Simulation summary

Cu2CeLa3O8 (P4mm, #99); r2SCAN+U; Cu–O nearest-neighbor distance 1.99 angstrom; Ce–O nearest-neighbor distance 2.32 angstrom; La–O nearest-neighbor distance 2.36 angstrom
TiHf2Se4 (C2/m, #12); r²SCAN; Ti–Se nearest-neighbor distance 2.62 angstrom; Hf–Se nearest-neighbor distance 2.66 angstrom
Sc3Y4 (I4/mmm, #139); r²SCAN; distance between nearest scandium atoms 3.23 angstrom; Y–Sc nearest-neighbor distance 3.41 angstrom
CuTlAsSe3 (P21/m, #11); r2SCAN+rVV10; Cu–Se nearest-neighbor distance 2.41 angstrom; As–Se nearest-neighbor distance 2.52 angstrom; Tl–Se nearest-neighbor distance 3.24 angstrom